Computed values

Calculations on the reaction Zr(NMe2)4 → C8H23N4Zr* + H* (by C-H scission; Zr(NMe2)4 = tetrakis(dimethylamido)zirconium) at a full inhibitor layer of aniline (bound by aniline → C6H6N* + ½ H2; 2.7 per nm²) on bare (110) face of tungsten (1.48 nm² supercell) with r²SCAN+rVV10 (remark: an unconfirmed saddle) yield a transition-state C–H distance (reacting atoms) of 1.66 Å, a transition-state H–W distance (reacting atoms) of 2.12 Å and a transition-state C–W distance (reacting atoms) of 3.42 Å. With r²SCAN+rVV10, we obtain for the reaction Hf(NMe2)4 → C8H23HfN4* + H* (by C-H scission; Hf(NMe2)4 = tetrakis(dimethylamido)hafnium) at a full inhibitor layer of butanethiol (bound by BuSH → C4H9S* + H*; 3.6 per nm²), less one molecule per cell, on bare CoSi2(111) slab with a Si-Co-Si top trilayer (1.10 nm² supercell) a transition-state C–H distance (reacting atoms) of 1.58 Å, a transition-state H–Si distance (reacting atoms) of 2.38 Å and a transition-state C–Si distance (reacting atoms) of 2.79 Å. Calculations on the reaction SiH2(NEt2)2 → C8H21N2Si* + H* (by C-H scission; SiH2(NEt2)2 = bis(diethylamino)silane) at a full inhibitor layer of butanethiol (bound by BuSH → C4H9S* + ½ H2; 5.7 per nm²) on bare (0001) face of ruthenium (1.57 nm² supercell) with r²SCAN+rVV10 (remark: an unconfirmed saddle; the inhibitors move aside, over an unknown barrier) yield a transition-state C–H distance (reacting atoms) of 1.65 Å, a transition-state H–Ru distance (reacting atoms) of 1.71 Å and a transition-state C–Ru distance (reacting atoms) of 2.34 Å. Calculations on the reaction Ru(EtCp)2 → C14H17Ru* + H* (by C-H scission; Ru(EtCp)2 = bis(ethylcyclopentadienyl)ruthenium) at a full inhibitor layer of (dimethylamino)trimethylsilane (bound by SiMe3(NMe2) → SiC5H14N* + ½ H2; 1.9 per nm²) on bare (110) face of copper (1.08 nm² supercell) with r²SCAN+rVV10 yield a transition-state C–H distance (reacting atoms) of 1.85 Å, a transition-state H–Cu distance (reacting atoms) of 1.56 Å and a transition-state C–Cu distance (reacting atoms) of 2.16 Å. Calculations on the reaction Hf(NMe2)4 → C8H23HfN4* + H* (by C-H scission; Hf(NMe2)4 = tetrakis(dimethylamido)hafnium) at a full inhibitor layer of (dimethylamino)trimethylsilane (bound by SiMe3(NMe2) → SiC5H14N* + ½ H2; 2.0 per nm²), less one molecule per cell, on bare Rh(111) (0.99 nm² cell) with r²SCAN+rVV10 (remark: r2SCAN+rVV10's magnetism here may be an artefact) yield a transition-state C–H distance (reacting atoms) of 1.51 Å, a transition-state H–Rh distance (reacting atoms) of 1.61 Å and a transition-state C–Rh distance (reacting atoms) of 2.32 Å.